Calculated properties

H₃O⁺-assisted hydrolysis of Si(OH)₃–CH₃ (a cluster mimicking low-k organosilica) at the Si–C bond in water, 3 added explicit waters, c(etchant) = 1 mol/L, direct no-adduct path instead of the lowest path located / ωB97M-V/SMD//B3LYP-D4 (remark: this method missed its lab check; probably too high, as the hydronium must stay beside the bond) / ΔG‡(25 °C, largest rise from reactants or any earlier minimum): 188.0 kJ mol⁻¹
the aqueous cleavage of the Si-F bond of Si(OH)F2-F by acid hydrolysis with H3O⁺, 3 further explicit waters, etchant at 1 mol/L, associative path / DLPNO-CCSD(T)/CBS//B3LYP-D4 plus ωB97M-V/SMD solvation (remark: this method missed its lab check; probably too high, as the hydronium must stay beside the bond) / ΔG‡(25 °C, largest rise from reactants or any earlier minimum): 90.6 kJ mol⁻¹ / base-10 logarithm of the per-bond Eyring rate in s⁻¹ at 25 °C and an etchant concentration of 1 mol L⁻¹: -3.1
aqueous cleavage of the Si-Si bond of SiH(OH)-SiH2 in the ring SiH(OH)(SiH2)4 (a cluster model of amorphous silicon) by F⁻, 3 additional explicit H₂O, etchant at 1 mol L⁻¹, associative reaction path / PBE0-D3(BJ)/SMD//B3LYP-D4 (remark: this method missed its lab check) / ΔG‡(25 °C, largest rise from reactants or any earlier minimum): 43.6 kJ mol⁻¹ / base-10 logarithm of the per-bond Eyring rate in s⁻¹ at 25 °C and an etchant concentration of 1 mol L⁻¹: 5.2
the aqueous cleavage of the Si-Si bond of SiH2(OH)-Si(OH)3 (a cluster model of silicon) by HF, 3 further explicit waters, etchant at 1 mol/L, associative path / r2SCAN-D4/SMD//B3LYP-D4 (remark: this method missed its lab check) / activation free energy at 25 °C (largest rise from the reactants or any earlier minimum, on or off the pathway): 87.3 kJ mol⁻¹ / base-10 logarithm of the per-bond Eyring rate in s⁻¹ at 25 °C and an etchant concentration of 1 mol L⁻¹: -2.5
water attack that cleaves the Ti–N bond of the oxidized titanium nitride surface model Ti(OH)₃-NHTi(OH)₃ in an aqueous medium, extra explicit H2O: 3, medium: pure water, reaction: hydrolysis / r2SCAN-D4/SMD//B3LYP-D4 (remark: this method missed its lab check; the metal has fewer neighbors than in many solids, so may react far more easily than its film; the metal may hold too few waters; ωB97M-V's barriers on metals are below measured ones; forms with a further bridge, which can be much lower, were left out) / ΔG‡(25 °C, largest rise from reactants or any earlier minimum): 17.0 kJ mol⁻¹ / log10 k (Eyring, per bond, k in s⁻¹, 25 °C, pure water): 9.8
breaking of the Si-Ge bond in a cluster model of SiGe, SiH(GeH₃)(SiH₃)-GeH₃, on reaction with HF₂⁻ in the aqueous phase, 3 additional explicit H₂O, etchant at 1 mol L⁻¹, associative reaction path / ωB97M-V/C-PCM//B3LYP-D4 (remark: this method missed its lab check; ωB97M-V's barriers for Ge and SiGe are far above those from measured etch rates) / ΔG‡(25 °C, largest rise from reactants or any earlier minimum): 103.5 kJ mol⁻¹ / base-10 logarithm of the per-bond Eyring rate in s⁻¹ at 25 °C and an etchant concentration of 1 mol L⁻¹: -5.3
Si–Si acid hydrolysis of Si(SiH₃)(OH)₂-SiH₃ (silicon cluster model, aqueous, with H₃O⁺), reactants plus 3 explicit H2O, etchant conc. 1 M, direct non-adduct route / r2SCAN-D4/SMD//B3LYP-D4 (remark: this method missed its lab check; probably too high, as the hydronium must stay beside the bond) / ΔG‡(25 °C, largest rise from reactants or any earlier minimum): 132.1 kJ mol⁻¹ / base-10 logarithm of the per-bond Eyring rate in s⁻¹ at 25 °C and an etchant concentration of 1 mol L⁻¹: -10.4
reaction of aqueous OH⁻ with the arsenic-doped oxide model cluster SiF₃-OAs(OH)₂ that breaks the Si–O bond, 3 additional explicit H₂O, etchant at 1 mol L⁻¹, associative reaction path / LC-ωPBE-D3(BJ)/SMD//B3LYP-D4 (remark: this method missed its lab check) / ΔG‡(25 °C, largest rise from reactants or any earlier minimum): 60.9 kJ mol⁻¹ / base-10 logarithm of the per-bond Eyring rate in s⁻¹ at 25 °C and an etchant concentration of 1 mol L⁻¹: 2.1
the aqueous cleavage of the Si-N bond of Si(OH)2F-NHSiH3 (a cluster model of silicon nitride) by HF with H3O⁺, 3 further explicit waters, etchant at 1 mol/L, its parts already together, associative path / ωB97M-V/SMD//B3LYP-D4 (remark: this method missed its lab check; ωB97M-V's Si-N barriers are far below those from measured etch rates) / ΔG‡(25 °C, largest rise from reactants or any earlier minimum): 37.6 kJ mol⁻¹ / log10 of the per-bond transition state theory rate in s⁻¹ at 25 °C with 1 M preformed etchant complex: 6.2
the aqueous oxidation of the Si-Si bond of Si(SiH3)2(OH)-SiH3 (a cluster model of silicon) by H2O2, 6 further explicit waters, etchant at 1 mol/L, multistep oxidation / r2SCAN-D4/SMD//B3LYP-D4 (remark: this method missed its lab check) / ΔG‡(25 °C, largest rise from reactants or any earlier minimum): 68.4 kJ mol⁻¹ / base-10 logarithm of the per-bond Eyring rate in s⁻¹ at 25 °C and an etchant concentration of 1 mol L⁻¹: 0.8
breaking of the In-As bond in a cluster model of InAs, In(OH)₂(H₂O)-AsH₂, on reaction with OH⁻ in the aqueous phase, with 3 extra water molecules treated explicitly, 1 mol L⁻¹ etchant, via hydrolysis / DLPNO-CCSD(T)/CBS//B3LYP-D4 plus ωB97M-V/SMD solvation (remark: this method missed its lab check; the metal has fewer neighbors than in many solids, so may react far more easily than its film; the metal may hold too few waters; ωB97M-V's barriers on metals are below measured ones) / ΔG‡(25 °C, largest rise from reactants or any earlier minimum): 113.6 kJ mol⁻¹ / base-10 logarithm of the per-bond Eyring rate in s⁻¹ at 25 °C and an etchant concentration of 1 mol L⁻¹: -7.1
Si–N bond rupture upon HF attack on the silicon nitride model compound Si(NH₂)₂F-NHSiH₃ in aqueous media, 2 additional explicit waters, etchant concentration 1 mol/L, associative mechanism, alternative to the lowest-energy path located / ωB97M-V/C-PCM//B3LYP-D4 (remark: this method missed its lab check; the vibrations don't confirm a saddle; ωB97M-V's Si-N barriers are far below those from measured etch rates) / ΔG‡(25 °C, largest rise from reactants or any earlier minimum): 60.3 kJ mol⁻¹
aqueous-phase silicon–oxygen bond cleavage by OH⁻ in hydrogen silsesquioxane modeled as the SiH(OSiH₃)₂–OSiH₃ cluster, 3 additional explicit H₂O, etchant at 1 mol L⁻¹, associative reaction path / ωB97M-V/SMD//B3LYP-D4 (remark: this method missed its lab check) / ΔG‡(25 °C, largest rise from reactants or any earlier minimum): 38.7 kJ mol⁻¹ / base-10 logarithm of the per-bond Eyring rate in s⁻¹ at 25 °C and an etchant concentration of 1 mol L⁻¹: 6.0 / decimal logarithm of the second-order Eyring rate coefficient per bond in dm³ mol⁻¹ s⁻¹ at 25 °C and infinite dilution: 6.0
reaction of H₂SO₄ with Si(OSiH₃)(OH)₂–OSiH₃ (model compound for SiO₂) that cleaves the Si–O linkage in aqueous solution, reactants plus 3 explicit H2O, preformed etchant complex conc. 1 M, associative mechanism / ωB97M-V/C-PCM//B3LYP-D4 (remark: this method missed its lab check) / ΔG‡(25 °C, largest rise from reactants or any earlier minimum): 73.9 kJ mol⁻¹ / log10 of the per-bond transition state theory rate in s⁻¹ at 25 °C with 1 M preformed etchant complex: -0.2
aqueous-phase scission of the Si-O linkage by HF₂⁻ in the Si(OSiH₃)(CH₃)₂-OSiH₃ cluster representing an organosilicate low-κ dielectric, 3 additional explicit H₂O, etchant at 1 mol L⁻¹, associative reaction path / PBE0-D3(BJ)/SMD//B3LYP-D4 (remark: this method missed its lab check) / ΔG‡(25 °C, largest rise from reactants or any earlier minimum): 86.8 kJ mol⁻¹ / base-10 logarithm of the per-bond Eyring rate in s⁻¹ at 25 °C and an etchant concentration of 1 mol L⁻¹: -2.4
the aqueous cleavage of the Si-H bond of Si(GeH3)2(OH)-H (a cluster model of SiGe) by water, 3 further explicit waters, in pure water, associative path / ωB97M-V/C-PCM//B3LYP-D4 (remark: this method missed its lab check) / ΔG‡(25 °C, largest rise from reactants or any earlier minimum): 108.9 kJ mol⁻¹ / log10 k (Eyring, per bond, k in s⁻¹, 25 °C, pure water): -6.3
water-induced Ga–O bond scission in aqueous GaF₂(H₂O)-OGa(OH)₂(H₂O) (a molecular model of Ga₂O₃), extra explicit H2O: 3, medium: pure water, reaction: hydrolysis / PBE0-D3(BJ)/SMD//B3LYP-D4 (remark: this method missed its lab check; the metal has fewer neighbors than in many solids, so may react far more easily than its film; the metal may hold too few waters; ωB97M-V's barriers on metals are below measured ones; forms with a further bridge, which can be much lower, were left out) / ΔG‡(25 °C, largest rise from reactants or any earlier minimum): 32.2 kJ mol⁻¹ / log10 k (Eyring, per bond, k in s⁻¹, 25 °C, pure water): 7.2
reaction of HF with GeH(OH)₂–SiH₃ (model compound for SiGe) that cleaves the Ge–Si linkage in aqueous solution, 3 additional explicit waters, etchant concentration 1 mol/L, associative mechanism, alternative to the lowest-energy path located / DLPNO-CCSD(T)/CBS//B3LYP-D4 plus ωB97M-V/SMD solvation (remark: this method missed its lab check; ωB97M-V's barriers for Ge and SiGe are far above those from measured etch rates) / ΔG‡(25 °C, largest rise from reactants or any earlier minimum): 175.1 kJ mol⁻¹
the aqueous cleavage of the Si-N bond of Si(NH2)(OH)2-NHSiH3 (a cluster model of silicon nitride) by H3PO4, 3 further explicit waters, etchant at 1 mol/L, associative path / PBE0-D3(BJ)/SMD//B3LYP-D4 (remark: this method missed its lab check; probably overstates the barrier, as another protonated group would leave first; ωB97M-V's Si-N barriers are far below those from measured etch rates) / ΔG‡(25 °C, largest rise from reactants or any earlier minimum): 29.6 kJ mol⁻¹ / base-10 logarithm of the per-bond Eyring rate in s⁻¹ at 25 °C and an etchant concentration of 1 mol L⁻¹: 7.6
the aqueous cleavage of the Si-N bond of SiF3-N(SiH3)2 (a cluster model of silicon nitride) by water (helped by H3PO4), 3 further explicit waters, etchant at 1 mol/L, an alternative to the lowest path found, associative path / PBE0-D3(BJ)/SMD//B3LYP-D4 (remark: this method missed its lab check; ωB97M-V's Si-N barriers are far below those from measured etch rates) / ΔG‡(25 °C, largest rise from reactants or any earlier minimum): 45.9 kJ mol⁻¹
the aqueous oxidation of the Ge-Si bond of Ge(OSiH3)3-SiH3 (a cluster model of SiGe under its native oxide) by HO2⁻, 3 further explicit waters, etchant at 1 mol/L, multistep oxidation / ωB97M-V/SMD//B3LYP-D4 (remark: this method missed its lab check; another path, with a much lower barrier, may be taken instead; ωB97M-V's barriers for Ge and SiGe are far above those from measured etch rates) / ΔG‡(25 °C, largest rise from reactants or any earlier minimum): 51.7 kJ mol⁻¹ / base-10 logarithm of the per-bond Eyring rate in s⁻¹ at 25 °C and an etchant concentration of 1 mol L⁻¹: 3.7
HF-mediated hydrolysis of the Si–Br bond on halogen-etched silicon in aqueous media (cluster model: SiH(SiH₃)₂–Br), 3 additional explicit H₂O, etchant at 1 mol L⁻¹, associative reaction path / LC-ωPBE-D3(BJ)/SMD//B3LYP-D4 (remark: this method missed its lab check; rough, as its top isn't a saddle) / ΔG‡(25 °C, largest rise from reactants or any earlier minimum): 32.9 kJ mol⁻¹ / base-10 logarithm of the per-bond Eyring rate in s⁻¹ at 25 °C and an etchant concentration of 1 mol L⁻¹: 7.0
H₃O⁺-mediated Sn–O bond hydrolysis in Sn(OH)₃–OSn(OH)₃ (SnO₂ cluster model) in aqueous solution, with 4 extra water molecules treated explicitly, 1 mol L⁻¹ etchant, via hydrolysis / PBE0-D3(BJ)/SMD//B3LYP-D4 (remark: this method missed its lab check; the metal has fewer neighbors than in many solids, so may react far more easily than its film; the metal may hold too few waters; ωB97M-V's barriers on metals are below measured ones; forms with a further bridge, which can be much lower, were left out) / ΔG‡(25 °C, largest rise from reactants or any earlier minimum): 40.7 kJ mol⁻¹ / base-10 logarithm of the per-bond Eyring rate in s⁻¹ at 25 °C and an etchant concentration of 1 mol L⁻¹: 5.7
Si–N bond rupture upon HF attack on the silicon nitride model compound Si(NH₂)₃-NH₂ in aqueous media, 3 additional explicit H₂O, etchant at 1 mol L⁻¹, associative reaction path / ωB97M-V/SMD//B3LYP-D4 (remark: this method missed its lab check; ωB97M-V's Si-N barriers are far below those from measured etch rates) / ΔG‡(25 °C, largest rise from reactants or any earlier minimum): 16.5 kJ mol⁻¹ / base-10 logarithm of the per-bond Eyring rate in s⁻¹ at 25 °C and an etchant concentration of 1 mol L⁻¹: 9.9
titanium silicate model compound Si(OH)₃-OTi(OH)₃ undergoing H₃PO₄-facilitated Si–O hydrolysis in water, 3 additional explicit waters, etchant concentration 1 mol/L, associative mechanism, alternative to the lowest-energy path located / ωB97M-V/SMD//B3LYP-D4 (remark: this method missed its lab check; the metal has fewer neighbors than in many solids, so may react far more easily than its film; the metal may hold too few waters; forms with a further bridge, which can be much lower, were left out) / ΔG‡(25 °C, largest rise from reactants or any earlier minimum): 87.7 kJ mol⁻¹
aqueous cleavage of the Si-O bond of Si(OH)2(O⁻)-OSiH3 (a cluster model of SiO2 in an alkali) by acid hydrolysis with H3O⁺, 3 additional explicit waters, etchant concentration 1 mol/L, associative mechanism, alternative to the lowest-energy path located / PBE0-D3(BJ)/SMD//B3LYP-D4 (remark: this method missed its lab check) / ΔG‡(25 °C, largest rise from reactants or any earlier minimum): 74.9 kJ mol⁻¹
aqueous cleavage of the Si-C bond of Si(OH)3-C≡CH (a cluster model of a low-k film, as made or after a plasma) by HF2⁻, 3 additional explicit waters, etchant concentration 1 mol/L, associative mechanism, alternative to the lowest-energy path located / LC-ωPBE-D3(BJ)/SMD//B3LYP-D4 (remark: this method missed its lab check) / ΔG‡(25 °C, largest rise from reactants or any earlier minimum): 75.0 kJ mol⁻¹
Si–N bond rupture upon H₃PO₄ attack on the silicon nitride model compound Si(NH₂)₂F-NHSiH₃ in aqueous media, 1 further explicit water, etchant at 1 mol/L, an alternative to the lowest path found, associative path / PBE0-D3(BJ)/SMD//B3LYP-D4 (remark: this method missed its lab check; ωB97M-V's Si-N barriers are far below those from measured etch rates) / ΔG‡(25 °C, largest rise from reactants or any earlier minimum): 45.3 kJ mol⁻¹
Si–H bond scission by HF₂⁻(aq) in the SiGe model cluster SiH₂(GeH₃)–H, 3 additional explicit H₂O, etchant at 1 mol L⁻¹, associative reaction path / r2SCAN-D4/SMD//B3LYP-D4 (remark: this method missed its lab check) / ΔG‡(25 °C, largest rise from reactants or any earlier minimum): 62.5 kJ mol⁻¹ / base-10 logarithm of the per-bond Eyring rate in s⁻¹ at 25 °C and an etchant concentration of 1 mol L⁻¹: 1.8
aqueous Si(SiH₃)₂F-H + H2O reaction (Si-H cleavage, Si cluster model), microsolvated by 3 additional waters, in pure water, associative channel / ωB97M-V/C-PCM//B3LYP-D4 (remark: this method missed its lab check) / ΔG‡(25 °C, largest rise from reactants or any earlier minimum): 82.2 kJ mol⁻¹ / log10 k (Eyring, per bond, k in s⁻¹, 25 °C, pure water): -1.6
the aqueous cleavage of the Zr-O bond of ZrF3-OZr(OH)3 (a cluster model of ZrO2) by HF, 3 further explicit waters, etchant at 1 mol/L, a path on which the metal first binds the new group / ωB97M-V/C-PCM//B3LYP-D4 (remark: this method missed its lab check; another path, with a much lower barrier, may be taken instead; the metal has fewer neighbors than in many solids, so may react far more easily than its film; the metal may hold too few waters; ωB97M-V's barriers on metals are below measured ones; forms with a further bridge, which can be much lower, were left out) / ΔG‡(25 °C, largest rise from reactants or any earlier minimum): 66.6 kJ mol⁻¹ / base-10 logarithm of the per-bond Eyring rate in s⁻¹ at 25 °C and an etchant concentration of 1 mol L⁻¹: 1.1
the aqueous cleavage of the Ge-Si bond of Ge(OSiH3)2(SiH3)-SiH3 (a cluster model of SiGe under its native oxide) by water, 3 further explicit waters, in pure water, direct path with no adduct / ωB97M-V/SMD//B3LYP-D4 (remark: this method missed its lab check; ωB97M-V's barriers for Ge and SiGe are far above those from measured etch rates) / ΔG‡(25 °C, largest rise from reactants or any earlier minimum): 157.9 kJ mol⁻¹ / log10 k (Eyring, per bond, k in s⁻¹, 25 °C, pure water): -14.9